DFT results

When orthorhombic EuGa2Se4 in Fddd is calculated with r²SCAN+rVV10, the Eu spin moment is 6.90 Bohr magnetons.